Calculated properties

ZrSn2S4Se2 (space group Cm), +1.5% biaxial strain in the (010) plane; rVV10; volume 25.5 Å3/atom
NbW2Mo9 (space group Immm), +1.5% biaxial strain in the (010) plane; r2SCAN (remark: without LO-TO splitting); highest optical phonon frequency at Γ 269 1/cm
Ca1 Mg1 O6 W1 Zn1 (space group R3); PBEsol; elastic Debye temperature θ<sub>D</sub> 446.0 K
PbNb2O6 (space group C2/m), +3% biaxial strain in the (001) plane; HSE06; lowest ω<sub>opt</sub>(Γ) (< 0 if imaginary) 38.53 1/cm
Hf2 S1 Se1 Te2 (space group P3m1); r²SCAN+rVV10 (remark: without LO-TO splitting); highest optical phonon frequency at Γ 281 1/cm
AlPO3Se (space group P1); HSE06; calculated band gap E<sub>g</sub> 4.98 eV
Al1 C1 N1 Si1 (space group P3m1), under biaxial strain of +1.5% in the (11-20) plane; HSE12s; calculated lowest direct band-gap energy E<sub>dir</sub> 5.119 eV
LaTiTaO6 (space group P-31c), -0.5% biaxial strain in the (0001) plane; r2SCAN; lowest ω<sub>opt</sub>(Γ) (< 0 if imaginary) 14.21 1/cm; direction-averaged optical dielectric constant 4.536; long-wavelength index of refraction (isotropic average) 2.130; Δn (n<sub>e</sub> − n<sub>o</sub>) -0.199
intermetallic Hf<sub>2</sub>PtPd (space group Amm2); BEEF-vdW; DOS within ~0.2 eV of E<sub>F</sub> 0.602 states/eV per atom; average band velocity magnitude at E<sub>F</sub> 3.383 10⁵ m/s
intermetallic MoCu<sub>2</sub> (space group I4/mmm); r2SCAN; volume 12.9 Å3/atom
intermetallic CoAu<sub>2</sub>CuSn<sub>2</sub> (space group Immm), +1.5% uniaxial deformation along [100]; r2SCAN (remark: not the ground state; doubtful); volume 18.0 Å3/atom
sodium scandium indium chloride (NaScIn<sub>2</sub>Cl<sub>6</sub>) (space group R3); PBEsol; bulk modulus 18 GPa
WC-type molybdenum monocarbide; PET-OMAD-S (machine-learned potential); G<sub>VRH</sub> 212.2 GPa; Hill-averaged Young's modulus 522.5 GPa; C<sub>11</sub> 560.4 GPa; C<sub>12</sub> 168.4 GPa; C<sub>13</sub> 181.0 GPa; C<sub>33</sub> 761.0 GPa
Al5 P3 Sb2 (space group R3m); optB88-vdW; average electron effective mass 0.17 m_0
intermetallic AuAgIn (space group F-43m); BEEF-vdW; DOS within ~0.2 eV of E<sub>F</sub> 0.430 states/eV per atom; average band velocity magnitude at E<sub>F</sub> 10.01 10⁵ m/s
rubidium potassium palladium hydride (RbKPdH<sub>2</sub>) (space group I4mm); PBEsol; bulk modulus 18 GPa